Simulation summary

Task: estimate the ωB97M-V/SMD//B3LYP-D4 with no outer waters result for aqueous [Cr(H3SiO4)2(H2O)4]⁺ (octahedral, quartet, ligand bound by 2 O, protonated at O ×6; ligand, in any protonation state: silicate).
Answer: minimum Cr–O(ligand) Wiberg bond order 0.54, max. Wiberg bond order Cr···O (ligand) 0.56, lowest Cr–OH2 Wiberg bond index 0.26 and highest Wiberg bond index (WBI) between Cr and a coordinated water molecule 0.33